With r²SCAN, we obtain for TmAuW₂O₈ [P2/c] (remark: 4f levels left out) a calculated lowest direct bandgap of 1.60 eV. With r2SCAN+rVV10, we obtain for a (2 1 1)-oriented surface of Sc₂RuRh [Fm-3m] a surface energy σ of 2.45 J/m². With r²SCAN, we obtain for NaAlTe2 [Ibam] an average volume per atom of 29.7 Å3/atom. Calculations on a gold-on-tin substitution in Ca₇SnN₆ [Ibam] with the study of a defect (r2SCAN, against HSE06's band edges) yield a mid-gap defect formation energy in the most favourable chemical-potential limit of 2.69 eV. Calculations on a neutral nitrogen vacancy in Sc₂Hf₃N₄ [P-3m1] with r²SCAN yield a change in net spin moment caused by a single vacancy of 0.53 μB. With r²SCAN, we obtain for LiTlSe [P4/nmm] an average volume per atom of 24.4 Å3/atom. Calculations on SnSb2Te3 [P3m1] with r²SCAN yield an average volume per atom of 33.1 Å3/atom. Calculations on La₄PtSe₃ [Cmmm] with r2SCAN+rVV10 yield a bulk modulus K of 71 GPa. Calculations on a neutral selenium vacancy in ordered Cd₀.₈Zn₀.₂Se [I-4] (Se-rich growth conditions) with HSE yield an E_f of 3.06 eV. With RPBE, we obtain for the (111) surface of Ni20Ga3B6 [Fm-3m] (no spin) a surface energy σ of 1.71 J/m². Calculations on Gd₁₁LuAl₂₀O₄₈ [F222] with r²SCAN (remark: the magnetic order is undecided) yield a total magnetic moment per atom of 0.09 μB per atom. Calculations on LiMoO₂ [P-1] with r²SCAN yield a calculated density of 6.10 g/cm³, an E_compound − E_competing phases of -9 meV atom⁻¹ and an E_coh per atom of 5.33 eV per atom. Calculations on ordered Ba₀.₉₃₇₅Ca₀.₀₆₂₅HfO₃ [Cm] with r2SCAN0 yield a calculated density of 8.27 g/cm³ and an E_compound − E_competing phases of 11 meV atom⁻¹. Calculations on ScPdPt₆ [P4/mmm] with r²SCAN yield an E_f of -0.58 eV per atom. With r²SCAN, we obtain for a (1 0 2)-oriented surface of V₅SiB₂ T2 phase a vacuum work function of 4.26 eV. With r²SCAN, we obtain for BaMg₂Bi₂ [P-3m1] a modulus of elasticity in shear of 24 GPa and an elastic modulus (E) of 59 GPa.